Compound  Space group  System  Theory  Remark  Result
monoclinic CoCu2Al4  No. 12  (001) surface plane, 8.0 Å thin film  HSE  -  calculated electronic band gap 0.00 eV
GdIr2  Fd-3m  Zr substituting for Gd, 1 in 8  HSE  -  substitution energy 0.26 eV
tetragonal FeCo2Pt5Ni2  No. 123  (110) surface plane, 7.6 Å thin film  BEEF-vdW  doubtful: it includes the strain energy of another functional's geometry  surface energy 2.05 J/m^2
RbPt2Se3  R-3m  Br substituting for Se, 1 in 12  GGA-PBEsol  -  substitution energy 0.68 eV
cubic TaAl7  No. 225  aluminum-site mercury (HgAl) (next to 10 Al and 2 Ta), 1 in every 56 substituted  r²SCAN  -  cell parameter a 8.014 Å; average of the 12 shortest interatomic distances from the doping site 2.886 Å; lattice volume change on a per-atom basis 0.518 %
rhombohedral Mg2Ni3As  No. 166  neutral arsenic-on-nickel antisite (AsNi), 24-atom host supercell  HSE  -  density of states within about 0.4 eV of the Fermi energy 0.319 states/eV per atom
orthorhombic W2TiMoSe8  No. 25  selenium-site tellurium (TeSe) (next to 1 Ti and 2 W), 1 in every 16 substituted  HSE  doubtful: the average over energy may be far from the value at the Fermi level itself, and can even change the other way  density of states within about 0.4 eV of the Fermi energy 0.204 states/eV per atom
monoclinic Y3Cu7Zn2  No. 12  yttrium-site scandium (ScY) (16-fold site), 1 in every 9 substituted  vdW-DF3-opt1  -  density of states within about 0.4 eV of the Fermi energy 0.590 states/eV per atom
cubic Nb4SbSe8  No. 216  (001) surface plane, 5.3 Å thin film  r²SCAN  -  density of states within about 0.2 eV of the Fermi energy 0.779 states/eV per atom
orthorhombic Ca3MnN3  No. 63  -  TASK  -  calculated largest gap near EF 0.413 eV; calculated highest occupied to lowest unoccupied eigenvalue gap 0.413 eV
orthorhombic YRuSn2  No. 63  (001) surface plane, 3.7 Å thin film  GGA-PBEsol  -  density of states within about 0.2 eV of the Fermi energy 1.141 states/eV per atom
monoclinic WMoSTe3  No. 8  -  HSE  -  calculated largest gap near EF 0.590 eV; calculated highest occupied to lowest unoccupied eigenvalue gap 0.590 eV
tetragonal TaPd8  No. 139  (100) surface plane, 12.4 Å thin film  r²SCAN  -  density of states within about 0.2 eV of the Fermi energy 0.791 states/eV per atom
orthorhombic SrPd2Al  No. 59  (100) surface plane, 8.6 Å thin film  GGA-PBEsol  -  surface energy 1.15 J/m^2
Sc2IrPtIn4  Amm2  -  r²SCAN  -  cell parameter a 8.502 Å; cell parameter along the b axis 3.804 Å; lattice constant c 10.20 Å
monoclinic CaPd2P2  No. 10  neutral calcium vacancy (VCa), 30-atom host supercell  r²SCAN+SOC  -  density of states within about 0.4 eV of the Fermi energy 0.365 states/eV per atom
orthorhombic Ni2Pt2Al3Si5  No. 42  -  HSE  doubtful  density of states within about 0.4 eV of the Fermi energy 0.204 states/eV per atom
orthorhombic Ga7BAs4Sb4  No. 38  arsenic-site sulfur (SAs) (site 1 of 3), 1 in every 8 substituted  SevenNet-0 (machine-learned potential)  -  substitution energy -0.32 eV
orthorhombic Ti5TaCo6  No. 65  (010) surface plane, 12.5 Å thin film  r²SCAN  doubtful  mean nearest-neighbour (NN) spacing 2.532 Å; extent of the slab's atomic coordinates along the surface normal 10.74 Å; shortest interatomic contact 2.403 Å
RuBiSb  P21/c  (010) surface, 6.8 Å film  HSE  -  calculated minimum direct band gap 0.298 eV
trigonal K2NaAg3C6N6  No. 162  neutral potassium self-interstitial (K_i), relative to the pure elements, supercell of 54 atoms  HSE  doubtful: it includes the strain energy of another functional's geometry  defect formation energy -0.44 eV
orthorhombic Ta3Al  No. 63  (001) surface plane, 9.3 Å thin film  r²SCAN  -  work function Φ 4.88 eV
Mg2C  Fm-3m  Sn substituting for Mg, 1 in 32  HSE  doubtful: it includes the strain energy of another functional's geometry  substitution energy 3.51 eV
η-Ti3N2  -  (11-20) surface plane, 6.0 Å thin film  r²SCAN  -  surface energy 2.88 J/m^2